Q: What does LAK on r²SCAN geometries give for an H atom (neighbours Zn at 1.64 Å (which has 3 O), In at 2.08 Å (6 O); nearest O at 2.41 and 2.65 Å) at an O vacancy holding one H (charge -1; as H on metal; the missing O was bonded to 2 In, 1 Ga and 1 Zn; nearest metals In at 1.6 Å, In at 2.0 Å, Zn at 2.2 Å, Ga at 3.3 Å and Ga at 3.4 Å) in amorphous InGaZnO4 (remark: such values missed their lab check, which had only other elements; a learned potential made the glass; metals trap two of the electrons, and in HSE06 such forms are almost never as stable as charge +1)?
A: The quadrupolar coupling C_Q(²H) is 0.074 MHz and the EFG asymmetry parameter η is 0.07.